Computed values

crystal	system	method	remark	result
melt-quenched amorphous InGaZnO<sub>4</sub> (quench rate 270 K/ps)	H atom (neighbours Zn at 1.79 Å (which has 4 O); nearest O at 2.00 and 2.31 Å) with the most spin in its sphere at interstitial H (charge 0; as H on metal; nearest metals Zn at 1.8 Å, Ga at 2.3 Å, Zn at 2.4 Å, Ga at 2.5 Å and Ga at 3.3 Å)	LAK on r2SCAN geometries	a learned potential made the glass; the structure isn't a minimum in HSE06; this form is never the stable one in HSE06	atomic s spin population ρ<sub>s</sub> in the PAW sphere 0.262 electrons
methylated amorphous SiO2 (a model of SiOCH), with 2.8 Si-CH3 and 1.4 OH per nm², carrying the product of O-H* + RuCp2 → O-Ru(C5H5)* + CpH	reaction Ru(C5H5)* + H2 → RuH* + CpH, 1.45 nm² cell, gas at 10 Pa	transition-state theory on optB88-vdW//r2SCAN+rVV10	not checked against measurements; a lower path may exist; a spin crossing wasn't calculated; its electronic state is in doubt; one patch of a glass that a learned potential made; the product can fall back, so it assumes a further step that takes 1 s; the slab may have a lower form; with estimated vibrations	log10(net TOF / s⁻¹) at 150 °C, without competing reactions -11.1; log10(net TOF / s⁻¹) at 250 °C, without competing reactions -11.1; log10(net TOF / s⁻¹) at 350 °C, without competing reactions -11.2; log10(net TOF / s⁻¹) at 450 °C, without competing reactions -11.2